DFT results

r2SCAN run on scandium cobalt iridium boride (Sc2Co5IrB4) in Cmmm, No. 65 (remark: doubtful: the cell and its end members may not have kept one structure) finished: energy of mixing ΔE_mix (reference states: ScIr3B2 and ScCo3B2, both in space group P6/mmm) = -2.647 meV atom⁻¹